Computed values

Compound; Method; Activation energy relative to the separately adsorbed reactants [eV]
surface step MoCl4* + SiH3* → MoCl3* + SiH3Cl* on the silicon-terminated (110) face of Mo3Si; RPBE//rev-vdW-DF2; 0.62